Computed values

Task: estimate the r2SCAN+rVV10 result for monoclinic V4Mo3O19 (P2_1/m, no. 11).
Answer: density 4.08 g/cm^3, energy relative to the most stable decomposition products 31 meV/atom and atomization energy per atom 5.82 eV per atom

Task: estimate the r2SCAN+rVV10 result for orthorhombic RePdP2 (Pmc2_1, no. 26).
Answer: heat of formation -0.32 eV per atom

Q: What does r2SCAN+rVV10 give for GeSiN2S (C2)?
A: The density is 3.67 g/cm^3, the energy relative to the most stable decomposition products is 72 meV/atom and the atomization energy per atom is 5.04 eV per atom.

Task: estimate the r2SCAN result for Y2Fe3RhGe4 (Ibam) (remark: the magnetic order is undecided).
Answer: net spin moment 0.00 μB per atom

Q: What does r2SCAN give for Ga (Immm)?
A: The density is 5.71 g/cm^3, the atomization energy per atom is 2.80 eV per atom and the total DOS at the Fermi energy is 0.275 per eV per atom.
In the lab, Ga (Cmce) shows a cohesive energy of 2.81 eV per atom (0 K). In the lab, Ga (alpha (A11), Cmce) shows a density of 5.91 g/cm³.

Q: What does PBEsol give for hexagonal Zr3Ta2N4 (P6_3/mmc, no. 194)?
A: The heat of formation is -1.59 eV per atom.

Task: estimate the HSE06 result for BaY2Mo4O16 (C2/c).
Answer: theoretical band gap E_g 4.68 eV

Task: estimate the r2SCAN result for orthorhombic CaSnO3.
Answer: net spin moment 0.00 μB per atom

Task: estimate the r2SCAN result for orthorhombic TiV5Ga2 (Pmmm, no. 47).
Answer: density 6.38 g/cm^3, atomization energy per atom 4.47 eV per atom and total DOS at the Fermi energy 0.852 per eV per atom

Task: estimate the r2SCAN+rVV10 result for triclinic CdBr2Cl3 (P1, no. 1) (treated as non-magnetic).
Answer: density 3.70 g/cm^3 and atomization energy per atom 2.08 eV per atom

Q: What does r2SCAN give for tetragonal RaAu2S2 (I4_1/amd, no. 141)?
A: The modulus of rigidity (G) is 8 GPa and the Young's modulus E is 23 GPa.

Q: What does r2SCANh give for trigonal Hf2N2S (P-3m1, no. 164)?
A: The heat of formation is -2.01 eV per atom.